Task: estimate the Boltzmann equation in r²SCAN result for CaTe3O8 in C2/c.
Answer: share of the lattice thermal conductivity that is tunnelling between modes at 300 K by the Boltzmann equation in r2SCAN 9.53 %, ratio of the best direction's lattice thermal conductivity to the worst's at 300 K by the Boltzmann equation in r2SCAN 2.17, lattice thermal conductivity in its worst direction at 300 K by the Boltzmann equation in r2SCAN 2.67 W/(m K), mean width of the phonons, as a share of their frequency, at 300 K by the Boltzmann equation in r2SCAN 1.74 % and mean lattice thermal conductivity in r2SCAN at 300 K 4.07 W/(m K)

Q: What does perturbation theory (r²SCAN) give for MgSb4Se7 in P-3m1 (temperature: 900, bands: hse06, carriers: holes, doping: 19)?
A: The electronic permittivity, as AMSET was given it is 17.1.

Q: What does DFT-r2SCAN give for the π-ErBO3 (010) surface?
A: The surface energy is 0.96 J/m².

Q: What does DFT-r2SCAN give for KAsTeO6 in Imma (nonmagnetic calculation)?
A: The formation energy is -1.37 eV per atom.

Q: What does r²SCAN+U give for LaMoO3 in Pnma (temperature: 300, grain: 50)?
A: The share of the heat-carrying phonons' scattering that is by four-phonon collisions at 300 K by the Boltzmann equation in r2SCAN+U is 8.1 %, the free path beyond which half of the heat is carried at 300 K by the Boltzmann equation in r2SCAN+U is 44.7 nm and the share of the lattice thermal conductivity in r2SCAN+U at 300 K that is left in grains of 50 nm is 57.9 %.

Q: What does r²SCAN+rVV10 give for NaSrAs in P-62m?
A: The formation energy is -1.07 eV per atom.

Task: estimate the Boltzmann equation in r²SCAN+rVV10 result for ZnSiAsP in Cc (temperature: 300).
Answer: mean lattice thermal conductivity in r2SCAN with dispersion forces at 300 K 23.44 W/(m K), lattice thermal conductivity in its worst direction at 300 K by the Boltzmann equation in r2SCAN 21.93 W/(m K), ratio of the best direction's lattice thermal conductivity to the worst's at 300 K by the Boltzmann equation in r2SCAN 1.13, mean width of the phonons, as a share of their frequency, at 300 K by the Boltzmann equation in r2SCAN 0.69 % and share of the lattice thermal conductivity that is tunnelling between modes at 300 K by the Boltzmann equation in r2SCAN 0.30 %

Task: estimate the DFT-r2SCAN result for SrLaGa3 in Cmcm.
Answer: spread of the superconducting gap over the Fermi surface in r2SCAN, with any correction for spin-orbit coupling 36 %, London penetration depth without defects in r2SCAN, with any correction for spin-orbit coupling 91 nm, coherence length without defects in r2SCAN, with any correction for spin-orbit coupling 347 nm, product of λ and the phonons' mean square energy in r2SCAN, with any correction for spin-orbit coupling 83 meV² and logarithmic mean energy of the phonons that couple in r2SCAN, with any correction for spin-orbit coupling 11.1 meV

Q: What does r²SCAN+rVV10 give for GaAl2P3 in P3m1 (temperature: 300)?
A: The lattice thermal conductivity in its best direction at 300 K by the Boltzmann equation in r2SCAN is 59.13 W/(m K), the mean lattice thermal conductivity with one isotope of each element at 300 K by the Boltzmann equation in r2SCAN is 53.19 W/(m K), the share of the heat-carrying phonons' scattering that is by four-phonon collisions at 300 K by the Boltzmann equation in r2SCAN is 6.4 %, the free path beyond which half of the heat is carried at 300 K by the Boltzmann equation in r2SCAN is 248.2 nm, the lattice thermal conductivity along a at 300 K by the Boltzmann equation in r2SCAN is 59.13 W/(m K) and the lattice thermal conductivity along b at 300 K by the Boltzmann equation in r2SCAN is 59.13 W/(m K).

Task: estimate the DFT-HSE06 result for Pb2PtO4 in P4_2/mbc.
Answer: calculated least direct gap 1.88 eV, density 9.55 g/cm³ and energy above competing phases -23 meV/atom

Q: What does DFT-r2SCAN give for the Sc2Al3 (110) surface in Fdd2?
A: The surface energy is 1.46 J/m².

Task: estimate the Boltzmann equation in r²SCAN+rVV10 result for MgGa2S4 in P-3m1.
Answer: share of the lattice thermal conductivity that is tunnelling between modes at 300 K by the Boltzmann equation in r2SCAN 0.76 %, ratio of the lattice thermal conductivity in r2SCAN with dispersion forces at 300 K in the best direction to that in the worst 9.19, lattice thermal conductivity in its worst direction at 300 K by the Boltzmann equation in r2SCAN 2.74 W/(m K), mean width of the phonons, as a share of their frequency, in r2SCAN with dispersion forces at 300 K 1.0 % and mean lattice thermal conductivity at 300 K by the Boltzmann equation in r2SCAN 17.72 W/(m K)